Simulation summary

When the reaction O-H* + HfCp2Cl2 → O-Hf(C5H5)2Cl* + HCl (HfCp2Cl2 = dichlorobis(cyclopentadienyl)hafnium) at a full inhibitor layer of acetic acid (bound by AcOH + OH* → C2H3O2* + H2O; 3.4 per nm²), less one molecule per cell, on amorphous SiO$_{2}$ film surface with an areal OH density of 4.1/nm² (1.45 nm² cell, gas at 10 Pa) is calculated with transition-state theory on optB88-vdW//r2SCAN+rVV10 (remark: not checked against measurements; an unconfirmed saddle; one patch of a glass that a learned potential made; the separated products may be too high; the slab has a lower form; with estimated vibrations), the log10 of the net turnover frequency in s⁻¹ at 150 °C, neglecting competing reactions is 0.0, the log10 of the net turnover frequency in s⁻¹ at 250 °C, neglecting competing reactions is -0.4 and the log10 of the net turnover frequency in s⁻¹ at 350 °C, neglecting competing reactions is -0.7. When the reaction Mo(NtBu)2(NMe2)2 → Mo(NtBu)(NMe2)2* + NtBu* (Mo(NtBu)2(NMe2)2 = bis(tert-butylimido)bis(dimethylamido)molybdenum) at a full inhibitor layer of aniline (bound by aniline → C6H6N* + ½ H2; 2.6 per nm²), less one molecule per cell, on bare Mo(110) (1.54 nm² cell, gas at 10 Pa) is calculated with transition-state theory on r2SCAN+rVV10 (remark: not checked against measurements; the product can fall back, so it assumes a further step that takes 1 s; with estimated vibrations), the log10 of the net turnover frequency in s⁻¹ at 150 °C, neglecting competing reactions is -23.3, the log10 of the net turnover frequency in s⁻¹ at 250 °C, neglecting competing reactions is -22.5 and the log10 of the net turnover frequency in s⁻¹ at 350 °C, neglecting competing reactions is -22.0. We ran transition-state theory on optB88-vdW//r2SCAN+rVV10 on the reaction Ru(cymene)(chd) → C16H21Ru* + H* (by C-H scission; Ru(cymene)(chd) = (1,3-cyclohexadiene)(p-cymene)ruthenium) on Cu$_{2}$O(100) with 5.6 bridging OH/nm² (model of native copper oxide) (1.43 nm² cell, gas at 10 Pa) (remark: r2SCAN+rVV10 missed its lab check on sticking probabilities; a by-product's leaving isn't counted; a lower path may exist; crowded by its periodic images; the product can fall back, so it assumes a further step that takes 1 s; with estimated vibrations) and found that its log10 of the net turnover frequency in s⁻¹ at 150 °C, neglecting competing reactions is -19.6, its log10 of the net turnover frequency in s⁻¹ at 250 °C, neglecting competing reactions is -18.4, its log10 of the net turnover frequency in s⁻¹ at 350 °C, neglecting competing reactions is -18.1 and its log10 of the net turnover frequency in s⁻¹ at 450 °C, neglecting competing reactions is -17.9. When the reaction Ru(cymene)(chd) → C16H21Ru* + H* (by C-H scission; Ru(cymene)(chd) = (1,3-cyclohexadiene)(p-cymene)ruthenium) at a full inhibitor layer of butanethiol (bound by BuSH → C4H9S* + ½ H2; 5.7 per nm²) on bare Ru(0001) surface (1.57 nm² cell, gas at 10 Pa) is calculated with transition-state theory on optB88-vdW//r2SCAN+rVV10 (remark: not checked against measurements; from a constrained structure, not a true saddle; the final products' energy is unknown; with estimated vibrations), the log10 of the net turnover frequency in s⁻¹ at 150 °C, neglecting competing reactions is -74.2, the log10 of the net turnover frequency in s⁻¹ at 250 °C, neglecting competing reactions is -60.6 and the log10 of the net turnover frequency in s⁻¹ at 350 °C, neglecting competing reactions is -51.3. When the reaction Ru(tmm)(CO)3 → Ru(tmm)(CO)3* (between the inhibitors; Ru(tmm)(CO)3 = tricarbonyl(trimethylenemethane)ruthenium) at a full inhibitor layer of (dimethylamino)trimethylsilane (bound by SiMe3(NMe2) → SiC5H14N* + ½ H2; 2.0 per nm²) on bare W(110) surface (1.48 nm² cell, gas at 10 Pa) is calculated with transition-state theory on optB88-vdW//r2SCAN+rVV10 (remark: not checked against measurements; from a constrained structure, not a true saddle; the top may be a constrained point on the way into the layer; with estimated vibrations), the log10 of the net turnover frequency in s⁻¹ at 150 °C, neglecting competing reactions is -17.4, the log10 of the net turnover frequency in s⁻¹ at 250 °C, neglecting competing reactions is -14.4 and the log10 of the net turnover frequency in s⁻¹ at 350 °C, neglecting competing reactions is -12.3. When the reaction MoO2Br2 → MoOBr2* + O* on bare C54-TiSi2(001) (1.57 nm² cell, gas at 10 Pa) is calculated with transition-state theory on rev-vdW-DF2//r2SCAN+rVV10 (remark: this method missed its lab check on sticking probabilities; a higher saddle may lie on the way; includes a rearrangement of the surface; its electronic state is in doubt; other bonds change too; the product can fall back, so it assumes a further step that takes 1 s; the slab has a lower form; with estimated vibrations), the log10 of the net turnover frequency in s⁻¹ at 150 °C, neglecting competing reactions is -1.3, the log10 of the net turnover frequency in s⁻¹ at 250 °C, neglecting competing reactions is -0.9, the log10 of the net turnover frequency in s⁻¹ at 350 °C, neglecting competing reactions is -0.6 and the log10 of the net turnover frequency in s⁻¹ at 450 °C, neglecting competing reactions is -0.4. When the reaction O-H* + HfCl4 → O-HfCl3* + HCl at a full inhibitor layer of bis(dimethylamino)dimethylsilane (bound by SiMe2(NMe2)2 + H* → SiC4H12N* + C2H7N; 2.0 per nm²), less one molecule per cell, on β-Si$_{3}$N$_{4}$(0001) with 6.0 OH/nm² and 6.0 NH/nm² (1.50 nm² cell, gas at 10 Pa) is calculated with transition-state theory on ωB97M-V//r2SCAN+rVV10 (remark: not checked against measurements; from a constrained structure, not a true saddle; the slab has a lower form; with estimated vibrations), the log10 of the net turnover frequency in s⁻¹ at 150 °C, neglecting competing reactions is -5.4, the log10 of the net turnover frequency in s⁻¹ at 250 °C, neglecting competing reactions is -1.9 and the log10 of the net turnover frequency in s⁻¹ at 350 °C, neglecting competing reactions is 0.3. We ran transition-state theory on HSE06-D3(BJ)//r2SCAN+rVV10 on the reaction MoO2Cl2 → MoO2Cl* + Cl* at a full inhibitor layer of (dimethylamino)trimethylsilane (bound by SiMe3(NMe2) → SiC4H12N* + CH3*; 0.9 per nm²) on bare a-Al$_{2}$O$_{3}$ (1.11 nm² cell, gas at 10 Pa) (remark: not checked against measurements; one patch of a glass that a learned potential made; the product can fall back, so it assumes a further step that takes 1 s; with estimated vibrations) and found that its log10 of the net turnover frequency in s⁻¹ at 250 °C, neglecting competing reactions is -4.0, its log10 of the net turnover frequency in s⁻¹ at 400 °C, neglecting competing reactions is -6.1 and its log10 of the net turnover frequency in s⁻¹ at 550 °C, neglecting competing reactions is -7.7. When the reaction Si-H* + RuO4 → Si-(RuO4·H)* on Si(100)-(2×1), with one H on each dimer atom (1.18 nm² cell, gas at 10 Pa) is calculated with transition-state theory on HSE06-D3(BJ)//r2SCAN+rVV10 (remark: r2SCAN+rVV10 missed its lab check on sticking probabilities; a lower path may exist; a lower, reacted state exists; an electron probably moves on adsorption; with estimated vibrations), the log10 of the net turnover frequency in s⁻¹ at 150 °C, neglecting competing reactions is 1.2, the log10 of the net turnover frequency in s⁻¹ at 250 °C, neglecting competing reactions is 1.0, the log10 of the net turnover frequency in s⁻¹ at 350 °C, neglecting competing reactions is 0.9 and the log10 of the net turnover frequency in s⁻¹ at 450 °C, neglecting competing reactions is 0.9. When the reaction [C4H9S]* + MoCp2H2 → H* + [C4H9S]MoH(C5H5)2 (MoCp2H2 = bis(cyclopentadienyl)dihydridomolybdenum) at a full inhibitor layer of butanethiol (bound by BuSH → C4H9S* + ½ H2; 5.6 per nm²) on pristine TiN(100) (1.78 nm² cell, gas at 10 Pa) is calculated with transition-state theory on optB88-vdW//r2SCAN+rVV10 (remark: not checked against measurements; from a constrained structure, not a true saddle; the final products' energy is unknown; the reference layer relaxed to a lower form; with estimated vibrations), the log10 of the net turnover frequency in s⁻¹ at 150 °C, neglecting competing reactions is -49.6, the log10 of the net turnover frequency in s⁻¹ at 250 °C, neglecting competing reactions is -40.3 and the log10 of the net turnover frequency in s⁻¹ at 350 °C, neglecting competing reactions is -34.0. We ran transition-state theory on r2SCAN+rVV10 on the reaction O-H* + Ti(NMe2)4 → O-Ti(NMe2)3* + HNMe2 (Ti(NMe2)4 = tetrakis(dimethylamido)titanium) on amorphous HfO$_{2}$ film surface with an areal OH density of 6.7/nm² (1.19 nm² cell, gas at 10 Pa) (remark: this method missed its lab check on sticking probabilities; includes a rearrangement of the surface; one patch of a glass that a learned potential made; other bonds change too) and found that its log10 of the net turnover frequency in s⁻¹ at 150 °C, neglecting competing reactions is 4.2, its log10 of the net turnover frequency in s⁻¹ at 250 °C, neglecting competing reactions is 4.2, its log10 of the net turnover frequency in s⁻¹ at 350 °C, neglecting competing reactions is 4.1 and its log10 of the net turnover frequency in s⁻¹ at 450 °C, neglecting competing reactions is 4.1. When the reaction [C4H12NSi]* + Ru(tmm)(CO)3 → [C4H12NSi]Ru(tmm)(CO)2* + CO (Ru(tmm)(CO)3 = tricarbonyl(trimethylenemethane)ruthenium) at a full inhibitor layer of bis(dimethylamino)dimethylsilane (bound by SiMe2(NMe2)2 + H* → SiC4H12N* + C2H7N; 2.0 per nm²) on amorphous TiO2 with 4.1 OH per nm² (1.46 nm² cell, gas at 10 Pa) is calculated with transition-state theory on rev-vdW-DF2//r2SCAN+rVV10 (remark: not checked against measurements; an unconfirmed saddle; one patch of a glass that a learned potential made; with estimated vibrations), the log10 of the net turnover frequency in s⁻¹ at 150 °C, neglecting competing reactions is -17.6, the log10 of the net turnover frequency in s⁻¹ at 250 °C, neglecting competing reactions is -14.5 and the log10 of the net turnover frequency in s⁻¹ at 350 °C, neglecting competing reactions is -12.3. When the reaction O-H* + Ru(tmm)(CO)3 → O-Ru(CO)3(tmm·H)* (Ru(tmm)(CO)3 = tricarbonyl(trimethylenemethane)ruthenium) on amorphous Ta$_{2}$O$_{5}$ film surface with an areal OH density of 4.7/nm² (1.27 nm² cell, gas at 10 Pa) is calculated with transition-state theory on optB88-vdW//r2SCAN+rVV10 (remark: r2SCAN+rVV10 missed its lab check on sticking probabilities; a lower path may exist; one patch of a glass that a learned potential made; the product can fall back, so it assumes a further step that takes 1 s; the slab has a lower form), the log10 of the net turnover frequency in s⁻¹ at 150 °C, neglecting competing reactions is -2.9, the log10 of the net turnover frequency in s⁻¹ at 250 °C, neglecting competing reactions is -5.1, the log10 of the net turnover frequency in s⁻¹ at 350 °C, neglecting competing reactions is -6.5 and the log10 of the net turnover frequency in s⁻¹ at 450 °C, neglecting competing reactions is -7.6. We ran transition-state theory on rev-vdW-DF2//r2SCAN+rVV10 on the reaction C3H9OSi* + H2O → C3H10OSi + OH* at a full inhibitor layer of (dimethylamino)trimethylsilane (bound by SiMe3(NMe2) + H* → SiC3H9* + C2H7N; 3.0 per nm²) on hydroxylated monoclinic ZrO$_{2}$($\bar{1}$11) facet bearing 4.5 bridging OH groups per square nanometer (1.33 nm² cell, gas at 10 Pa) (remark: r2SCAN+rVV10 missed its lab check on layers' densities and losses; a higher saddle may lie on the way) and found that its log10 of the net turnover frequency in s⁻¹ at 150 °C, neglecting competing reactions is -1.6, its log10 of the net turnover frequency in s⁻¹ at 250 °C, neglecting competing reactions is -1.3, its log10 of the net turnover frequency in s⁻¹ at 350 °C, neglecting competing reactions is -1.1 and its log10 of the net turnover frequency in s⁻¹ at 450 °C, neglecting competing reactions is -0.9.